- Sc12Co6Te in Im-3: r²SCAN largest atomic moment 0.55 μB, magnetisation 0.03 T, size of the spin polarisation at Fermi level 42 %, lead of parallel spins over the best other order 6 meV per magnetic atom
- Cs7Ni4F15 in P21/c: r²SCAN+U bulk modulus 38 GPa
- Ta2Si in I4/mcm: r²SCAN energy of formation -0.61 eV per atom [measured: formation enthalpy -125.6 kJ/mol (tetragonal)]
- AuBa(001) slab in Pnma: r²SCAN surface energy 0.47 J/m²